Computed values

Sc2TaNbRu4Si4 [Pm]; RPBE; calculated E_gap 0.0 eV